Calculations on Li2Ta3N5 (C2/m) with r2SCAN meta-GGA yield an incompressibility of 250 GPa. Calculations on La2YIn3Te6 (C2/m) with r²SCAN+rVV10 yield an incompressibility of 31 GPa. With r2SCAN meta-GGA, we obtain for V6GaSi (Amm2) an incompressibility of 174 GPa. Calculations on SrC8 (P6/mmm) with r2SCAN meta-GGA yield an incompressibility of 147 GPa.